optB88-vdW//rev-vdW-DF2 gives the splitting of surface-bound NH3 into surface-bound NH2 and H on the iridium (111) surface already carrying 1.2 cyclopentadienyl ligands per square nanometer (1.61 nm² surface supercell) (remark: the same calculation in rev-vdW-DF2 missed its lab check on clean surfaces' barriers) a forward activation barrier from the adsorbed reactant of 1.25 eV and a reverse activation energy relative to the separately adsorbed products of 0.99 eV.
optB88-vdW//rev-vdW-DF2 gives SiCl2 adsorbed on Rh(100) (remark: the same calculation in rev-vdW-DF2 missed its lab check; some starts fell apart, so it may be short-lived) a surface binding energy of the adsorbate, Eb (negative if bound) of -3.52 eV and a ΔEf (vs. HCl(g), SiH4(g), H2(g)) of -3.77 eV.
r2SCAN predicts that MgZnO2 (space group 26, Pmc2₁) with an Ce concentration of 6.6×10²⁰ cm⁻³ on Zn sites (3.12% of them) (ordered alloy phase, periodic dopants in the neutral charge state, undoped r2SCAN lattice vectors, spin-orbit effects omitted) (remark: not checked against measurements; its carriers are neither clearly free nor bound) has a total spin moment per impurity of 1.01 μ_B, a magnetic moment of the cerium atom of 0.88 μ_B and a spin magnetic moment on the atoms coordinating Ce of -0.04 μ_B.
PBEsol predicts that Ni3Al [Pm-3m] (L1₂ structure, shear on (111) along [-1-12], all other stresses relaxed) has a τ_true(γ = 1.4%) of 0.97 GPa, a τ_true(γ = 3.5%) of 2.53 GPa, a τ_true(γ = 7%) of 5.34 GPa, a τ_true(γ = 10.5%) of 8.43 GPa and a τ_true(γ = 14%) of 11.4 GPa.
r2SCAN+rVV10 predicts that an O atom (in CH2O2; bonded to H and C) of reacted HCOOH (inserted into a surface Si-Si bond) on NH2/H-terminated Si(100)-(2×1) (one of each per dimer, all NH2 on the same side of the dimer row) (θ = 0.85 nm⁻²) (remark: other products may be lower) has a d_O-H of 0.97 Å, a d_O-C of 1.43 Å and a vertical position with respect to the top non-H surface atom prior to adsorption of 0.3 Å.
a mean-field microkinetic model on rev-vdW-DF2 (worse than guessing on published processes) gives plasma-free ALD of Ru onto Ru(10-15) from Ru(C5H4Et)(2,4-Me2C5H5), O3 and H2, dosed in that order (doses: 10 Pa for 2 s then 100 Pa for 10 s then 100 Pa for 10 s, with 5 s purges, dmpd: 2,4-dimethylpentadienyl) (remark: this model missed its lab check; every site acts as a step edge in the model; the precursor already loosens a ligand as it lands; the model has no sink for the precursor's carbon, so any that stays limits growth; no sign that the precursor is stable; the precursor may go on decomposing, so the real window may end far lower; the film may be impure) an upper temperature limit of the ALD window (scanned from 50 to 400 °C) of 400 °C.
r2SCAN gives diffusion of interstitial rhodium in Ti3SiC2 [P63/mmc] a Bader charge on Rh at the saddle point of -1.54 e, a magnetic moment of Rh at the transition state of 0 μ_B, a V_rel (saddle point) of 13.4 Å^3, a d_min(Rh-Si) at the TS of 2.24 Å and a d_min(Rh-Ti) at the TS of 2.44 Å.
HISS gives F on O's site next to Mg on Si's site in α-quartz SiO2 [P3221] (net spin 0 μB at charge +1 and 1 μB at charge 0) (remark: it has rearranged away from the named sites; a lower electronic state was found; one vibration describes it poorly; such barriers missed their lab check, and real ones can be far lower) a Marcus barrier for electron capture in charge state +1 of 0.28 eV, a classical activation energy for hole capture at charge 0, from the CC diagram of 1.71 eV and a Marcus barrier for hole capture in charge state 0 of 0.47 eV.